{"compound": "rupture of the Si–N linkage of Si(OH)3–NH2 (a molecular model of silicon nitride) by HF and H3O⁺ acting together in water", "system": "associative route in 1 M pre-associated etchant with 3 extra explicit solvent waters", "method": "DLPNO-CCSD(T)/CBS//B3LYP-D4 plus ωB97M-V/SMD solvation", "remark": "this method missed its lab check; ωB97M-V's Si-N barriers are far below those from measured etch rates", "Gibbs energy barrier at 25 °C (largest rise from the reactants or any minimum reached first) [kJ/mol]": 24.0, "log10 of the Eyring rate per bond in s⁻¹ (25 °C, 1 mol/L of preassociated etchant)": 8.6}
{"compound": "oxygen interstitial defect in amorphous In-Ga-Zn oxide of metal composition In:Ga:Zn = 1:2:1", "system": "at a site where it rests at charge 0 as a peroxide ion, with O bonded to In at 2.14 Å, In at 2.20 Å, and O bonded to Zn at 2.01 Å, Zn at 2.21 Å, In at 2.25 Å, Fermi level at the conduction band minimum, against ½O2", "method": "HISS", "remark": "a learned potential made the glass; not checked against measurements, and a related check on crystals missed; one site in one model", "formation energy (charge 0) [eV]": 0.49, "formation energy (charge -2) [eV]": -1.87}
{"compound": "6-atom Al cluster on Ru(0001), with a full layer of H in fcc hollows", "system": "unreacted adsorbed state", "method": "PBEsol", "remark": "the same calculation in r2SCAN+rVV10 missed its lab check; a larger cell may hold a lower, longer shape; rests on an intact structure that is metastable against reacting with the surface", "energy of the heaped or upright form less the flat-lying form [eV]": 0.67}
{"compound": "m-HfO2", "system": "Hf-site W (WHf), spin-polarized, total moment 2 μB at charge state 0 and 3 μB at charge state -1", "method": "DD-r2SCAN", "remark": "the host also self-traps holes; such values missed their lab check", "emission width at 0 K (hole capture at charge -1) [eV]": 0.51}